formula & space group & system & method & remark & result \\
\hline
monoclinic CaAlSiO$_4$F & No. 15 & - & DFT-r2SCAN & - & first moment of the normalized calcium partial phonon density of states 224 cm^-1; first moment of the normalized aluminum partial phonon density of states 436 cm^-1; first moment of the normalized silicon partial phonon density of states 595 cm^-1; first moment of the normalized oxygen partial phonon density of states 512 cm^-1; first moment of the normalized fluorine partial phonon density of states 384 cm^-1 \\
monoclinic scandium orthovanadate & No. 13 & - & DFT-r2SCAN & - & strongest infrared line wavenumber 734 cm^-1; I$_{IR}$ of the strongest band 1525 km/mol; total integrated IR intensity 8585 km/mol; max. polar LO freq. 913 cm^-1 \\
monoclinic zinc diazide & No. 5 & - & DFT-r2SCAN & - & ε$_{inf}$ 2.92; ε$_0$ − ε$_∞$ 2.05; refr. index 1.71; birefringence magnitude 0.409; reflectivity below the band gap 0.069; electronic polarizability 9.20 Å³ per formula unit \\
triclinic C$_2$H$_{14}$CuF$_8$N$_2$O$_4$V$_2$ & No. 2 & - & r²SCAN+U+rVV10 & - & gravimetric heat capacity at constant volume (298 K) 0.937 J/(g K) \\
monoclinic K$_3$(HF)$_2$(HSO$_4$)(SO$_4$) & No. 5 & - & DFT-r2SCAN & without LO-TO splitting & highest Γ-point phonon frequency 2873 cm^-1 \\
monoclinic BaAlBO$_4$ & No. 8 & - & DFT-HSE06 & - & ε$_{inf}$ 2.77; refr. index 1.66; birefringence magnitude 0.026; reflectivity below the band gap 0.062; electronic polarizability 8.40 Å³ per formula unit \\
hexagonal Li$_3$Sr$_2$C$_6$O$_6$N$_6$F & No. 176 & temp. 300 K & DFT-r2SCAN & - & phonon frequency below which 50% of the heat is carried 72 cm^-1; phonon frequency below which 90% of the heat is carried 161 cm^-1 \\
tetragonal Ta$_2$Ir$_2$GaSb & No. 122 & temp. 300 K & DFT-r2SCAN & - & phonon frequency below which 50% of the heat is carried 68 cm^-1; phonon frequency below which 90% of the heat is carried 136 cm^-1 \\